Computed values

Compound	Space group	Case	Method	Remark	Result
AlN	-	defect pair of a magnesium-for-aluminum substitution and a zirconium-for-aluminum substitution (Mg_Al–Zr_Al), charge -1, spin 1/2, about Cs symmetry, nucleus: Al with 4 N at 1.86 to 1.91 Å, 3.3 Å from the atom with the most spin, mean of 2 alike	HSE	-	aluminum-27 nuclear quadrupole coupling eQV_zz/h -3.29 MHz; electric field gradient asymmetry parameter 0.64; ∫(ρ↑ − ρ↓) dV over the atom's Voronoi cell 0.012 electrons; atomic s spin population ρs (PAW sphere) 0.001 electrons; spin-up minus spin-down p occupation in the atom's PAW sphere 0.003 electrons; d-projected spin magnetization within the atom's PAW sphere 0.002 electrons
Al2O3 on a 4H-SiC(0001) substrate	-	Si atom (bonded to 4 C at 1.87 to 1.94 Å; 3.0 Å from the defect's centre; 3.4 Å into the 4H-SiC from the interface at the Si face (0001) of 4H-SiC) at interstitial H (charge +1; 4.6 Å into the 4H-SiC from the interface at the Si face (0001) of 4H-SiC) in a stack	HSE	one small model of the interface	ground-state IAO charge of Si 1.09 e
the gas-phase oxygen transfer NbCp(CO)3 + N2O → NbOCp(CO)3 + N2	-	-	PW6B95-D3(BJ)//ωB97X-D3(BJ)	the same calculation in ωB97M-V missed its lab check on activation energies; a far lower saddle may exist	enthalpy of the singlet transition state relative to the separated reactants at 298 K -16.5 kJ mol⁻¹
4H-SiC	P63mc	Mg on Si's site next to Si on C's site, on the quasi-cubic site of C and the quasi-cubic site of Si, net spin 2 μB at charge +2 and 1 μB at charge +1, in a metastable form at charge +1	r²SCAN	one charge is never the lowest (negative U); it has rearranged away from the named sites; this method missed its lab check	charge-state transition level (+2/+1) referenced to the VBM 1.65 eV; charge-state transition level (+2/+1) under the CBM 0.96 eV
ZnSe	-	diffusion of interstitial fluorine, path: the lowest for long-range travel, charge -1	r²SCAN	not checked against measurements	migration barrier Em 1.25 eV; ΔVm (> 0 if the migration barrier rises under compression) -1.4 Å3; minimum ∂Em/∂ε_biax over orientations, (001) plane, tensile strain positive -35 meV/%; strain derivative of the migration barrier for biaxial strain in the (001) plane (tensile positive), maximum over orientations 25 meV/%; min. dE_m/dε over orientations (uniaxial stress ∥ [110], tensile ε > 0) -61 meV/%; largest (most positive) strain coefficient of the migration energy among orientations, under uniaxial tension along [110] 26 meV/%
F-terminated bixbyite In2O3(111) (3.4 F nm⁻²)	-	reaction In(OiPr)* + 2 F* → In vacancy + InF2(OiPr)(g) at a top In atom (originally bonded to 3 O and 3 F), in-plane supercell area: 1.78 nm2	ωB97M-V//r2SCAN+rVV10	not checked against measurements	energy change on desorption of the etch product 7.10 eV
NbSi2	P6_222, No. 180	indium-for-silicon substitution (In_Si), chemical potentials bounded by the elemental phases or spontaneous vacancy formation, competing compounds not considered	optB86b-vdW on r2SCAN geometries	not checked against measurements	In impurity formation energy in the Nb-rich limit, referenced to bulk In 0.97 eV; In impurity formation energy in the Si-rich limit, referenced to bulk In 1.77 eV
2-atom Zn cluster on Ru(0001) covered by a full monolayer of H in fcc hollow sites	-	adsorbed without reacting with the surface	r2SCAN+rVV10	this method missed its lab check	heaped or upright form energy, taken relative to the flat-lying form 0.52 eV
aqueous cleavage of the Si-Sb bond of SiH2(OH)-SbH2 (a cluster model of antimony-doped silicon) by water (helped by H3PO4)	-	microsolvated by 3 additional H2O, c(etchant) = 1 mol/L, direct path without an adduct	PBE0-D3(BJ)/SMD//B3LYP-D4	this method missed its lab check	Gibbs energy of activation at 25 °C taken as the largest increase from the reactants or any preceding minimum 70.1 kJ mol⁻¹; base-10 logarithm of the per-bond Eyring rate in s⁻¹ at 25 °C and an etchant concentration of 1 mol L⁻¹ 0.5
Ta2C	P-3m1, No. 164	rhodium interstitial defect (Rh_i)	RPBE on r2SCAN geometries	not checked against measurements	solution energy of Rh relative to bulk Rh 4.93 eV
a Ga vacancy near the interface of SiO2 on GaN(1-100)	-	6.2 Å into the GaN from interface 2, at a site bonded to 4 N	HISS	one site in one model; the defect moves or rebonds away from this site; the same calculation in HSE06 missed its lab check	defect transition level (+3/+2) above EV of GaN 1.06 eV; defect transition level (+2/0) above EV of GaN 1.05 eV
ordered Hf0.5Zr0.5O2	Pc, No. 7	defect pair of an oxygen-site vacancy and a hydrogen interstitial defect (V_O–H_i), 1Hf+2Zr-coordinated O site (mean 2.11 Å), net spin polarization 0 μB in the -1 charge state and 1 μB in the -2 charge state, -1 state taken in its metastable configuration	r²SCAN	such barriers missed their lab check, and real ones can be far lower	ΔEb for electron capture, q = -1 (classical, from potential energy curves along the configuration coordinate) 0.11 eV
EtSH adsorbed on Ge(100)-(2×1), with one SH and one H on each dimer, and every SH on the same side of the row	-	adsorbed without dissociation, 0.78/nm²	ωB97M-V//r2SCAN+rVV10	not checked against measurements	adsorption energy, negative when adsorption is favourable -0.45 eV
amorphous Ga-Zn-O with Ga:Zn = 5:1	-	Ga atom (with a share of the trapped electrons; neighbours O at 1.90, 1.90 and 1.95 Å; nearest metal Ga at 2.56 Å; 1.46 Å from the defect) at an O vacancy with one H 2.9 Å away (charge -1; as H on metal; the missing O was bonded to 3 Ga; the metals nearest to the vacant site are Ga at 1.5 Å, Ga at 1.6 Å, Ga at 2.1 Å, Ga at 3.1 Å and Ga at 3.5 Å)	HSE06 ΔSCF on r2SCAN geometries	not checked against measurements; a learned potential made the glass; metals trap two of the electrons; without the cell's charged background, about 0.2 eV higher per unit of positive charge	Ga 2p XPS binding energy shift vs. the mean over Ga atoms in the defect-free film -0.41 eV
amorphous In-Ga-O with In:Ga = 3:1	-	H atom (neighbours In at 1.81 Å (which has 5 O), In at 1.92 Å (5 O); nearest O at 2.60 and 2.61 Å; H at 2.06 Å) at an O vacancy holding two H (charge 0; as two H on metals; the missing O was bonded to 4 In; nearest metals In at 2.2 Å, In at 2.2 Å, In at 2.2 Å, In at 2.4 Å and In at 3.7 Å)	HSE06 on r2SCAN geometries	such values missed their lab check, which had only other elements; a learned potential made the glass	²H quadrupolar coupling constant (C_Q) 0.057 MHz; quadrupolar asymmetry parameter ηQ 0.49
the transition state of the gas-phase protolysis GeH2I2 + HI → GeHI3 + H2	-	singlet path	ωB97X-D3(BJ)	-	length of the Ge-H bond being cleaved 1.79 Å; Ge-H Mayer bond order (breaking bond) 0.37; length of the H-I bond being cleaved 2.11 Å; H-I Mayer bond order (breaking bond) 0.27; bond-forming Ge···I distance 2.95 Å; BO_Mayer(Ge–I) of the forming bond 0.58
gaseous Sb(CF3)	-	name: (trifluoromethyl)antimony	G0W0@ωB97X-D3(BJ)//ωB97X-D3(BJ)	not checked against measurements	binding energy of the occupied level numbered 1 from the HOMO, degenerate sets counted once 9.3 eV; binding energy of the occupied level numbered 2 from the HOMO, degenerate sets counted once 11.0 eV; binding energy of the occupied level numbered 3 from the HOMO, degenerate sets counted once 11.4 eV; binding energy of the occupied level numbered 4 from the HOMO, degenerate sets counted once 15.0 eV; binding energy of the occupied level numbered 5 from the HOMO, degenerate sets counted once 15.6 eV; binding energy of the occupied level numbered 6 from the HOMO, degenerate sets counted once 15.6 eV
amorphous In-Ga-Zn-O (In:Ga:Zn = 1:1:4)	-	In atom (with a share of the trapped electrons; neighbours O at 2.08 and 2.13 Å; nearest metal Zn at 2.86 Å; 3.28 Å from the defect) at interstitial H (charge -1; as a hydroxyl; nearest metals Ga at 2.5 Å, Zn at 2.6 Å, Zn at 2.6 Å, Zn at 2.9 Å and Ga at 2.9 Å)	HSE06 ΔSCF on r2SCAN geometries	not checked against measurements; a learned potential made the glass; it may ionize in a larger cell; metals trap two of the electrons, and in HSE06 such forms are almost never as stable as charge +1; without the cell's charged background, about 0.2 eV higher per unit of positive charge	In 3d XPS binding energy shift vs. the mean over In atoms in the defect-free film -0.74 eV
bare RuAl(110)	-	ordered monolayer of the phosphonic acid C11H25O3P (R-PO(OH)2 → RPO3H* + ½ H2, R = undecyl)	optB88-vdW on rev-vdW-DF2 geometries	this kind of calculation missed its lab check; r2SCAN+rVV10's magnetism here may be an artefact	packing density with the lower energy per molecule (3.19 vs. 3.99) 3.19 molecules/nm²
amorphous In-Zn-O with In:Zn = 1:3	-	O atom (bonded to 1 In and 3 Zn; 3.48 Å from the defect) at an O vacancy holding one H (charge +1; as H on metal; the missing O was bonded to 1 In and 3 Zn; nearest metals In at 1.8 Å, Zn at 2.1 Å, Zn at 2.2 Å, Zn at 2.2 Å and In at 3.3 Å)	LAK on r2SCAN geometries	such values missed their lab check; a learned potential made the glass	oxygen-17 quadrupolar coupling C_Q -2.24 MHz
alpha-quartz SiO2	P3_221, No. 154	defect pair of an aluminum-for-silicon substitution and an oxygen-site vacancy (Al_Si–V_O), spin magnetic moments of 0 and 1 μB in charge states +1 and 0, respectively, metastable in charge state 0	HISS	one charge is never the lowest (negative U); such values missed their lab check	optical ionization energy (vertical) for electron detrapping from charge 0 4.24 eV; vertical emission energy for radiative hole capture at charge state 0 4.73 eV
Si dangling bond backed by N_2O, with added H, in the interface region of Si2N2O on a Si(001) substrate	-	distance from interface 2 into the amorphous Si2N2O: 3.4 Å	HSE	one site in one model	net magnetic moment (spin only) in charge state 0 0.00 μ_B
B2H6 adsorption on clean P6_3mc ZnO(10-10)	-	adsorbed without dissociation, 0.75/nm²	rev-vdW-DF2//r2SCAN+rVV10	not checked against measurements; at best metastable, as a reacted form is lower in r2SCAN+rVV10	adsorption energy, negative when adsorption is favourable -0.62 eV
2H-WSe2	P6_3/mmc, No. 194	defect pair of an oxygen-for-selenium substitution and a phosphorus-for-selenium substitution (O_Se–P_Se), 2H polytype, at the measured lattice, charge 0, C1 symmetry, local vibrational mode: the 7th highest of 7, mostly of atoms other than the defect's O and P, in a phonon gap	r²SCAN	its lab check passed, but had no case like this	wave number within the harmonic approximation 158 1/cm
amorphous In-Ga oxide (In:Ga = 2:1)	-	metal with a share of the trapped electrons at interstitial H (charge -1; with two electrons trapped on metals)	LAK ΔSCF on r2SCAN geometries	not checked against measurements; a learned potential made the glass; without the cell's charged background, about 0.2 eV higher per unit of positive charge; most sites may ionize in a larger cell; some sites aren't minima in HSE06; most sites include a lasting rearrangement of the glass; most sites are probably less stable than at charge +1	mean Ga 2p core-level binding-energy shift over 10 Ga sites (relative to the Ga mean in the defect-free film) -0.56 eV; minimum Ga 2p core-level binding-energy shift over 10 Ga sites (relative to the Ga mean in the defect-free film) -0.93 eV; Ga 2p core-level shift (CLS) from the mean Ga 2p BE of the defect-free film, maximum across the 10 sites that are Ga -0.24 eV
vacancy-compensated Sc-doped Hf0.5Zr0.5O2 in the antipolar Pbca structure, 12.5% Sc on cation sites, 3.12% V_O on O sites	-	Hf14Zr14Sc4O62 SQS supercell, one configuration, matched to the polar phase's (111) plane at 0% biaxial strain, own lowest-energy orientation	GGA-PBEsol	not checked against measurements	theoretical Eg (counting any defect levels) 3.7 eV
alpha-Al2O3	R-3c, No. 167	technetium-for-aluminum substitution (Tc_Al), charge +2, spin 1, about C1 symmetry, nucleus: Tc with 6 O at 1.85 to 1.99 Å, part of the defect and with the most spin	DD-PBE0 on HSE06 geometries	not checked against measurements; the sign means little, as η is near 1	CQ(⁹⁹Tc) 42.7 MHz
beta-Ga2O3	-	defect pair of a calcium-for-gallium substitution and a tin-for-gallium substitution (Ca_Ga–Sn_Ga), charge +1, spin 1/2, on the Ga site with 6 O at a mean 2.00 Å and the Ga site with 6 O at a mean 2.00 Å, about C1 symmetry, nucleus: O with 3 Ga at 1.86 to 1.95 Å, 2.76 Å from the atom with the most spin	HSE	-	a_iso(¹⁷O) -8.38 MHz; axial component of the ¹⁷O hyperfine tensor, (A∥ − A_iso)/2 -7.62 MHz; ¹⁷O quadrupole coupling constant 6.67 MHz; electric field gradient asymmetry parameter 0.17; ∫(ρ↑ − ρ↓) dV over the atom's Voronoi cell 0.041 electrons; atomic s spin population ρs (PAW sphere) 0.001 electrons
bare Al(111) surface	-	ordered monolayer of the carboxylic acid C8H8O2 (R-COOH → RCOO* + ½ H2, R = benzyl), grafting density 3.63 molecules/nm², 1 per simulation cell	rev-vdW-DF2	not checked against measurements	work function Φ of the uncoated substrate 4.25 eV
Hf0.5Zr0.5O2 in the tetragonal P42/nmc structure with Sr replacing 6.25% of the cations, charge-balanced by vacancies on 3.12% of the O sites	-	Hf15Zr15Sr2O62 SQS supercell, one configuration, matched to the polar phase's (001) plane at 0% biaxial strain, own lowest-energy orientation	HSE06 on r2SCAN+rVV10 geometries	not checked against measurements; the tetragonal cell is distorted, and is tetragonal only on average	shift of the highest occupied level from its position in the polar Pca2_1 film, using anion alignment -0.04 eV; CBM position referenced to the CBM of the polar Pca21 film, using anion alignment 0.43 eV
encounter complex of NbBr5 and CH3CH(CH3)OH in the gas-phase protolysis yielding Nb(CH3CH(CH3)O)Br4 and HBr	-	singlet state	ωB97X-D3(BJ)	-	d(Nb–Br) for the bond broken by the reaction 2.49 Å; Mayer bond order of the reaction's scissile Nb–Br bond 1.10; d(H–O) for the bond broken by the reaction 0.97 Å; Mayer bond order of the reaction's scissile H–O bond 0.92; distance between the Nb and O atoms that become bonded in the reaction 2.27 Å; bond order (Mayer) of the Nb–O bond formed on going from reactants to products 0.30
MFM capacitor of tetragonal (P4mm) PbZr0.5Ti0.5O3 (001) with its TiC(001) top and bottom electrodes shorted	-	17 cation planes thick, ending in PbO, ordered alloy, rock-salt TiC strained to fit the film, abrupt single-domain model	r2SCAN+rVV10	this method missed its lab check; the electrode is strained by up to 7.7%; a band edge is near the Fermi level in r2SCAN+rVV10, so carriers may spill into the film; includes any change in the interface's bonding	change in electron barrier height on polarisation reversal (pointing away from the electrode minus towards it) 1.41 eV; eff. screening length 0.087 Å